At the r2SCAN level, Ag3AuO2 (R-3m) shows a net magnetic moment μ of 0.00 μB per atom. According to r2SCAN+rVV10, AcSbTe3Se (P4mm) has a net magnetic moment μ of 0.00 μB per atom. According to PBEsol, B2 PdAl (Pm-3m) has a net magnetic moment μ of 0.00 μB per atom. At the HSE06 level, BiAgP2Se6 (P312) shows a net magnetic moment μ of 0.00 μB per atom. At the r2SCAN+rVV10 level, In3ICl2 (C2/m) shows a net magnetic moment μ of 0.00 μB per atom. According to r2SCAN, ordered Zr2.5Ti0.5Te (C2) has a net magnetic moment μ of 0.00 μB per atom. At the r2SCAN level, Th3B2C3 (P2/m) shows a net magnetic moment μ of 0.00 μB per atom. At the optB86b-vdW level, TiLuO3Cl (C2/m) shows a net magnetic moment μ of 0.00 μB per atom. At the r2SCAN level, GaPt (P63/mmc) shows a net magnetic moment μ of 0.00 μB per atom. According to r2SCAN, CaNaSb (F-43m) has a net magnetic moment μ of 0.00 μB per atom. According to PBEsol, Al4CuLaSi2 (P4/mmm) has a net magnetic moment μ of 0.00 μB per atom. At the PBE level, Pt3Cs2Te2Se2 (R3m) shows a net magnetic moment μ of 0.00 μB per atom. At the PBE level, Ga2NiLi (Fm-3m) shows a net magnetic moment μ of 0.00 μB per atom. According to r2SCAN+rVV10, PdSiTe (Pca21) has a net magnetic moment μ of 0.00 μB per atom. According to r2SCAN, PdLiSb (Cmcm) has a net magnetic moment μ of 0.00 μB per atom. According to r2SCAN+rVV10, TlTaOI4 (C2/m) has a net magnetic moment μ of 0.00 μB per atom. At the r2SCAN level, ZrAgS2 (P63/mmc) shows a net magnetic moment μ of 0.00 μB per atom. At the r2SCAN level, L21 GaMnNi2 shows a net magnetic moment μ of 1.19 μB per atom. In the lab, GaMnNi2 (Fm-3m) shows a saturation moment per atom of 1.05 μB. According to HSE06, Li5AgAs2 (P3m1) has a net magnetic moment μ of 0.00 μB per atom. At the r2SCAN level, RbGeAs (P63mc) shows a net magnetic moment μ of 0.00 μB per atom. According to HSE06, TlCs2Sb (Fm-3m) has a net magnetic moment μ of 0.00 μB per atom. According to r2SCAN+rVV10, Zr2YAs3 (P-3m1) has a net magnetic moment μ of 0.00 μB per atom. At the r2SCAN level, Hg4Ca3Po (P-3m1) shows a net magnetic moment μ of 0.00 μB per atom. According to r2SCAN+rVV10, RuZrSi (P-62m) has a net magnetic moment μ of 0.00 μB per atom.